Simulation summary

KLaSiSe4 (space group P21) / r²SCAN / lattice constant a 6.873 Å / lattice constant b 7.041 Å / lattice constant c 9.040 Å